Simulation summary

Crystal; Symmetry; Case; Functional; Remark; Result
monoclinic ordered In2Se2.5S0.5; Cm, monoclinic; -; r2SCAN+D3(BJ); -; theoretical band gap 0.9 eV
rhombohedral Cs5 F1 H4; R-3m, rhombohedral; -; OFR2; doubtful; mean electron effective mass 0.59 m_e
orthorhombic Ge1 Mg3 Zr2; Pmm2, orthorhombic; -; MACE-MPA-0 (machine-learned potential); -; lowest optical phonon at the zone centre (negative if imaginary) -86.57 cm⁻¹
tetragonal BeSeO4 (beryllium selenate); I-4, tetragonal; -; DFT (r2SCAN); -; "lowest optical phonon at the zone centre (negative if imaginary) 177.8 cm⁻¹; mean lattice thermal conductivity at 300 K 19.08 W/(m K); lattice thermal conductivity across the c axis at 300 K 20.38 W/(m K); lattice thermal conductivity along the c axis at 300 K 16.48 W/(m K); mean lattice thermal conductivity at 300 K with a single isotope of each element 19.42 W/(m K)"
orthorhombic C1 Ga1 Ti3; Cmcm, orthorhombic; uniaxially strained by -0.8% along [001]; MACE-MPA-0 (machine-learned potential); -; "energy relative to the unstrained cell 0.499 meV/atom; uniaxial stress, positive in tension -1.421 GPa"
PdAuNiSn2; P3m1; -; hybrid DFT (HSE06); -; density of states within about 0.2 eV of the Fermi level 0.272 states/eV per atom
tetragonal Ir1 Si1 Sr1; P4/nmm, tetragonal; -; HSE12s; -; lowest optical phonon at the zone centre (negative if imaginary) 96.93 cm⁻¹
trigonal Al2 B1 P3; P3m1, trigonal; uniaxially strained by +2% along [0001]; DFT (r2SCAN); -; volume 18 Å³/atom